Calculated properties

amorphous HfO2/monolayer WSe2 stack, O atom (bonded to 2 Hf at 1.92 to 2.00 Å with an angle of 102°; 3.3 Å from the defect's centre; 1.4 Å into the amorphous HfO2 from the interface) at an O vacancy with added H (charge +1; 1.9 Å into the amorphous HfO2 from the interface) in a stack
functional: HSE06 ΔSCF on HSE06+D3(BJ) geometries
remark: atoms' shifts narrowly missed their lab check; one small model of the interface
core-level O 1s binding-energy shift (relative to the mean line inside the amorphous HfO2 without the defect): -0.62 eV

HfO2/SiO2/Si(001), O atom (bonded to 1 B at 1.36 Å and 1 Si at 1.67 Å with an angle of 136°; bonded to the added B; 0.3 Å into the Si from the Si/SiO2 interface at the channel's upper face) at a Si dangling bond (backed by two Si and one O) with B in place of the Si (charge 0; 1.0 Å into the Si from the Si/SiO2 interface at the channel's upper face) in a stack
functional: PBEsol ΔSCF on HSE06 geometries
remark: atoms' shifts narrowly missed their lab check; one small model of the interface
core-level O 1s binding-energy shift (relative to the same atom without the defect): 0.38 eV
initial-state part of the O 1s shift (relative to the same atom without the defect): 0.47 eV
final-state (screening) part of the O 1s shift (relative to the same atom without the defect): -0.09 eV

monoclinic HfO2(001)/amorphous SiO2 stack, O atom (bonded to 2 Hf at 1.92 to 2.39 Å and 1 Y at 2.23 Å; bonded to the added Y; 0.8 Å into the monoclinic HfO2 from the interface) at Y on Hf's site (charge -1; 0.9 Å into the monoclinic HfO2 from the interface) in a stack
functional: PBEsol ΔSCF on HSE06 geometries
remark: atoms' shifts narrowly missed their lab check; one small model of the interface
core-level O 1s binding-energy shift (relative to the mean line inside the monoclinic HfO2 without the defect): -0.87 eV
initial-state part of the O 1s shift (relative to the mean line inside the monoclinic HfO2 without the defect): -0.91 eV
final-state (screening) part of the O 1s shift (relative to the mean line inside the monoclinic HfO2 without the defect): 0.04 eV

pristine monoclinic HfO2(001), O atom (in CHO2; bonded to C, and to Hf of the surface; one of 2 alike) of reacted HCOOH (split into CHO2 (on Hf) and H (on O)), coverage = 0.95/nm2
functional: PBEsol ΔSCF on r²SCAN+rVV10 geometries
remark: not checked against measurements; the surface is metastable, as it has a lower form; other products may be lower
core-level O 1s binding-energy shift (relative to O bonded to C in gaseous HCOOH): -0.62 eV

tetragonal germania, Sc-on-Ge substitution (Sc(Ge)), charge -1, atom: O with 2 Ge at 1.84 Å and 1 Sc at 2.03 Å, 2.0 Å from the defect
functional: PBEsol ΔSCF on r²SCAN geometries
remark: such values missed their lab check
core-level O 1s binding-energy shift (relative to the perfect crystal): -0.96 eV

nitrided SiO2/4H-SiC(11-20), O atom (bonded to 2 Si at 1.64 Å with an angle of 123°; 5.3 Å from the defect's centre; 3.8 Å into the amorphous SiO2 from the interface) at interstitial H (charge +1; at the interface) in a stack
functional: PBEsol ΔSCF on HSE06 geometries
remark: atoms' shifts narrowly missed their lab check; one small model of the interface
core-level O 1s binding-energy shift (relative to the mean line inside the amorphous SiO2 without the defect): 0.45 eV
initial-state part of the O 1s shift (relative to the mean line inside the amorphous SiO2 without the defect): 0.47 eV
final-state (screening) part of the O 1s shift (relative to the mean line inside the amorphous SiO2 without the defect): -0.02 eV

a-InGaZnO4 functionalized with OH at 6.9 groups/nm², O atom (in C2H6AlO; bonded to H and Al; accepting an H bond from O) of the adsorbed product of the step O-AlEt2* + H2O → O-AlEt(OH)* + C2H6 (earlier: AlEt3 monomer binds at O-H and loses Et as C2H6), coverage = 0.86/nm2
functional: PBEsol ΔSCF on r²SCAN+rVV10 geometries
remark: not checked against measurements; one small patch, and a learned potential made the glass; the surface is metastable, as it has a lower form; the product may have lower forms
core-level O 1s binding-energy shift (relative to O bonded to 2 H in gaseous H2O): -4.26 eV

OH-terminated α-Al2O3(1-102) with terminal and bridging OH densities of 4.1 and 4.1 nm⁻², respectively, O atom (bonded to H and C, and to Al of the surface; accepting an H bond from O, donating an H bond to O) of intact adsorbed EtOH, coverage = 0.82/nm2
functional: PBEsol ΔSCF on r²SCAN+rVV10 geometries
remark: not checked against measurements
core-level O 1s binding-energy shift (relative to O bonded to H and C in gaseous EtOH): -0.57 eV